| Crystal | Symmetry | Functional | Result |
|---|---|---|---|
| cubic BeZn₃S₄ | No. 215 | PBEsol+D3(BJ) | maximum zone-centre vibrational frequency of the computational cell 530.8 1/cm; νH 0.302; longitudinal wave velocity of the polycrystalline aggregate 5.967 km/s; transverse elastic wave velocity in the polycrystal 3.176 km/s; elastic-constant Debye temperature TD 407.7 K |
| monoclinic FrAu₃S₂ | No. 12 | DFT (r2SCAN) | maximum zone-centre vibrational frequency of the computational cell 332.2 1/cm |